Computed values

Task: estimate the r2SCAN meta-GGA result for Ta on Ga's site in wurtzite GaN [P63mc] (net spin 0 μB at charge +2 and 1 μB at charge +1) (remark: one charge would lose its carrier to a band; such barriers missed their lab check, and real ones can be far lower).
Answer: classical capture barrier from the configuration-coordinate curves (hole capture at charge +1) 1.40 eV

Q: What does B2GP-PLYP-D3(BJ)//ωB97X-D3(BJ) give for the gas-phase dissociative ionization e⁻ + Cu(acac)2 → Cu(acac) + acac⁺ (rearranged) + 2 e⁻ (acac: acetylacetonato) (remark: not checked against measurements)?
A: The thermochemical threshold energy at 0 K is 10.94 eV.

Q: What does r2SCAN+rVV10 give for Sr-substituted polar orthorhombic HfO$_2$ with Sr on 6.25% of cation sites and 3.12% of the O sites vacant to compensate it ((001) film, 0% epitaxial strain, one Hf$_{30}$Sr$_2$O$_{62}$ SQS supercell) (remark: not checked against measurements)?
A: The mean static permittivity (at fixed strain) is 21.2, the static permittivity normal to the film (at fixed strain) is 22.5, the mean optical permittivity is 4.62, the static permittivity along the long axis a (at fixed strain) is 19.5, the static permittivity along b (at fixed strain) is 21.6 and the static permittivity along the polar axis c (at fixed strain) is 22.5.

Task: estimate the ωB97M-V/SMD//B3LYP-D4 result for the first transition state in the aqueous cleavage of the Si-Si bond of Si(SiH3)2(OH)-SiH3 (a cluster model of silicon) by water (3 further explicit waters, in pure water, associative path; at this point: Si-O forms and 2 H transfers).
Answer: Si-Si Wiberg bond order (bond to the leaving group) 0.69, intrinsic atomic orbital charge on the central Si 0.79 e, intrinsic atomic orbital charge on the leaving Si 0.08 e and Si-O Wiberg bond order (forming bond) 0.47

Q: What does optB88-vdW//r2SCAN+rVV10 give for HfCl4 adsorbed on a full inhibitor layer of 1-hexyne (bound by BuCCH → C6H9* + ½ H2; 5.4 per nm²) on bare W(110) (1.48 nm² cell) (remark: not checked against measurements)?
A: The molecular adsorption energy (negative if bound) is -0.56 eV.

Q: What does ωB97M-V/SMD//B3LYP-D4 give for the aqueous cleavage of the Si-Si bond of SiH2-SiH2 in the ring SiH2(SiH2)5 (a cluster model of amorphous silicon) by water (3 further explicit waters, in pure water, associative path) (remark: this method missed its lab check; in ωB97M-V/SMD it lies below a neighboring minimum, so is no barrier from that side)?
A: The Gibbs energy of the first transition state relative to the separated reactants (Si-O forms and 2 H transfers, 25 °C) is 116.3 kJ/mol and the Gibbs energy of the third transition state relative to the separated reactants (2 H transfers, 25 °C) is 105.7 kJ/mol.

Q: What does RPBE//rev-vdW-DF2 give for the splitting of surface-bound MoO$_2$Cl$_2$ into adsorbed MoO$_2$Cl and one chlorine adatom on the silicon-terminated (112) face of tetragonal MoSi$_2$ precovered with 7.3 oxygen atoms per square nanometer (slab area 1.24 × 10⁻¹⁴ cm² per cell) (remark: the layer has a lower arrangement that the search missed; the surface itself rearranges; may include a further rebuilding of the surface)?
A: The energy of the transition state relative to the gas-phase reactant is -1.32 eV.

Task: estimate the r2SCAN meta-GGA result for Rh [Fm$\bar{3}$m, No. 225] (tensile axis ∥ [210], all other σ$_{ij}$ = 0).
Answer: volume change (at 11.2% tensile strain) 4.4 % and volume change (at 12.5% tensile strain) 4.6 %

Task: estimate the optB88-vdW//rev-vdW-DF2 result for RuCl2(CO)3_ads + BH2_ads → RuCl(CO)3_ads + BH2Cl_ads over Ru(0001) (remark: the same calculation in rev-vdW-DF2 missed its lab check; only an estimate, as no saddle converged).
Answer: activation barrier from the separately adsorbed reactants 0.53 eV

Task: estimate the RPBE//r2SCAN+rVV10 result for the etch reaction Co(s) + 2 H(Me2amd)(g) → Co(Me2amd)2(g) + H2(g) (Me2amd = N,N'-dimethylacetamidinate) of elemental Co in bulk form [P63/mmc] (remark: only r2SCAN+rVV10 has a lab check's verdict; another spin state is close in energy).
Answer: overall reaction energy per atom removed 1.60 eV

Q: What does PBE0-D3(BJ)/SMD//B3LYP-D4 with no outer waters and a literature proton hydration energy give for the aqueous deprotonation reaction [Ag(C$_6$H$_5$N$_3$)(H$_2$O)$_3$]⁺ → [Ag(C$_6$H$_4$N$_3$)(H$_2$O)] + H⁺ + 2 H$_2$O (ligand, in any protonation state: benzotriazole) (remark: the same calculation in ωB97M-V/SMD missed its lab check; the method's mean absolute error on like measurements is 4.1 log units; a structure keeps a stray imaginary mode)?
A: The pKa at 25 °C is 1.9.

Q: What does r2SCAN meta-GGA give for ZrCo$_2$Si$_2$ [I4/mmm, No. 139] (remark: not checked against measurements)?
A: The share of the Fermi surface area (closed electron pockets) is 51 % and the share of the Fermi surface area (closed hole pockets) is 49 %.

Task: estimate the r2SCAN+rVV10 on rev-vdW-DF2 geometries result for an ordered monolayer of the alcohol C8H18O (R-OH → RO* + H*, R = octyl, H* on a surface anion) on WO$_3$(001) (monoclinic, clean surface) (remark: this kind of calculation missed its lab check; at one density or more, protons moved, so the layer isn't quite the equation's product).
Answer: packing density with the lowest energy per molecule (out of 1.84 and 3.69) 3.69 molecules/nm²

Q: What does CCSD(T)//ωB97X-D3(BJ) give for the gas-phase dissociative ionization e⁻ + nPrNH2 → NH2CH2CH2 + CH3⁺ + 2 e⁻ (parent molecule: propylamine)?
A: The thermochemical threshold energy at 0 K is 13.58 eV.

Q: What does r2SCAN meta-GGA give for H at the Mo(110)/TaN(0001) coincidence interface with Ta-terminated WC-type TaN (most stable site, solute coverage 1 atom per 1.05 nm², 15:14 coincidence cell, 0.4° rotation, TaN strained 1.4% and -0.7%) (remark: an idealized interface, with no sites tried inside the TaN)?
A: The shortest H-Ta distance from the solute is 1.99 Å, the shortest H-Mo distance from the solute is 2.03 Å, the Bader charge of the H solute is -0.65 e and the Voronoi volume of the H solute is 9.5 Å³.

Q: What does rev-vdW-DF2//r2SCAN+rVV10 give for the reaction W(CO)6 → W(CO)5* + CO* at a full inhibitor layer of butanethiol (bound by BuSH → C4H9S* + ½ H2; 5.6 per nm²), less one molecule per cell, on pristine TiN(100) (1.78 nm² of surface per supercell) (remark: not checked against measurements; an unconfirmed saddle; the reference layer relaxed to a lower form)?
A: The transition-state energy (relative to the separated reactants) is 2.69 eV and the shift of the transition-state energy by the inhibitor (inhibited less uninhibited surface, each at its best site) is 3.29 eV.